Computed values

r2SCAN+U predicts that Na3CrF6 [P21/c] has an electron mass (along b) of 13 m_e, an electron mass (at 10° from c) of 17 m_e and an electron mass (at 10° from the normal to the bc plane) of 22 m_e.
r2SCAN+rVV10 predicts that monoclinic C$_{12}$H$_{8}$CdI$_{2}$N$_{2}$ [C2/c, no. 15] has an electron mass (at 30° from the normal to the ab plane) of 1.4 m_e, an electron mass (along b) of 2.8 m_e and an electron mass (at 8° from [10−1]) of 4.8 m_e.
DFT-r2SCAN gives tetragonal Cs$_{2}$ZnF$_{4}$ [I4/mmm, no. 139] an electron mass (in the ab plane) of 0.48 m_e and an electron mass (along c) of 0.46 m_e.
r2SCAN+rVV10 gives trigonal RbSrDyCl$_{6}$ [P-31c, no. 163] an electron mass (in the ab plane) of 3.5 m_e and an electron mass (along c) of 14 m_e.
r2SCAN+rVV10 predicts that monoclinic potassium hexabromostannate has an electron mass (along b) of 0.61 m_e, an electron mass (at 8° from the normal to the ab plane) of 0.62 m_e and an electron mass (at 8° from a) of 0.76 m_e.
DFT-r2SCAN predicts that monoclinic NaSr$_{2}$ReN$_{4}$ [P2$_{1}$/m, no. 11] has an electron mass (along b) of 0.76 m_e, an electron mass (at 15° from [10−1]) of 0.78 m_e and an electron mass (at 20° from the normal to the bc plane) of 2.3 m_e.
r2SCAN+rVV10 predicts that orthorhombic C$_{6}$H$_{5}$N$_{3}$O$_{2}$ [P2$_{1}$2$_{1}$2$_{1}$, no. 19] has an electron mass (along c) of 4.1 m_e, an electron mass (along a) of 8.1 m_e and an electron mass (along b) of 16 m_e.
DFT-r2SCAN predicts that monoclinic TeSeO$_{4}$ [Cc, no. 9] has an electron mass (normal to the bc plane) of 0.23 m_e, an electron mass (along c) of 1.3 m_e and an electron mass (along b) of 5.0 m_e.
DFT-r2SCAN predicts that rhombohedral Ga$_{3}$VO$_{7}$ [R3m, no. 160] has an electron mass (in the ab plane) of 13 m_e and an electron mass (along c) of 4.7 m_e.
r2SCAN+U predicts that triclinic SrMn(PO$_{4}$)$_{2}$ [P-1, no. 2] has an electron mass (at 13° from b) of 11 m_e and an electron mass (at 16° from the normal to the bc plane) of 24 m_e.
DFT-r2SCAN gives rhombohedral LiTl$_{2}$Rh$_{3}$F$_{12}$ [R-3m, no. 166] an electron mass (in the ab plane) of 4.8 m_e.
DFT-r2SCAN predicts that orthorhombic AlTi$_{2}$V$_{2}$S$_{8}$ [Imm2, no. 44] has an electron mass (along b) of 0.52 m_e and an electron mass (along a) of 0.66 m_e.